According to r2SCAN molecular dynamics, the recoil ejection of SiF from the surface of initially clean Si(100)-p(2×2) (asymmetric dimers) with 6.8 F/nm² added (kick along the outward normal to the group SiF as a whole, which has 3 Si-Si bonds to the surface and whose Si lies 1.51 Å below the highest atom, 1.18 nm² cell at 0 K, one trajectory after a recoil of 8.498 eV) has a height gain of the SiF after 9 fs of 0.52 Å, a height gain of the SiF after 18.84 fs of 1.03 Å, a height gain of the SiF after 30.67 fs of 1.52 Å, a height gain of the SiF after 45.37 fs of 2.03 Å, a height gain of the SiF after 61.06 fs of 2.51 Å and a height gain of the SiF after 80.8 fs of 3.04 Å.